{"compound": "SrSnO₃ (strontium stannate)", "space_group": "P2₁/m, no. 11", "method": "DFT (r2SCAN)", "electron effective mass [m_e]": 0.43}
{"compound": "HfRhAl", "space_group": "Pnma, no. 62", "method": "DFT (r2SCAN)", "states at Fermi level with spin-orbit coupling [per eV per atom]": 0.47, "cohesive energy with spin-orbit coupling [eV/atom]": 5.87}